{"formula": "Na2Tl3AgCl6", "sg": "No. 12", "xc": "r²SCAN+rVV10", "conduction-band effective mass at 4° from the normal to the (001) plane [m_0]": 0.56, "effective electron mass m*_e (⊥ to that direction) [m_0]": 0.58}
{"formula": "Cs2TiBr2F4", "sg": "I4/mmm", "xc": "r²SCAN+rVV10", "electron effective mass in the ab plane [m_0]": 18, "electron effective mass along the c axis [m_0]": 14}
{"formula": "FePaOsO6", "sg": "No. 15", "xc": "r²SCAN+U", "electron effective mass along the b axis [m_0]": 1.1, "m_e* at 4° from the (100) plane normal [m_0]": 1.2, "electron m* at 4° relative to the c axis [m_0]": 2.4}
{"formula": "BaErReN4", "sg": "No. 11", "xc": "r2SCAN", "electron effective mass along the b axis [m_0]": 0.98, "electron m* at 3° relative to the c axis [m_0]": 1.9, "m_e* at 3° from the (100) plane normal [m_0]": 5.5}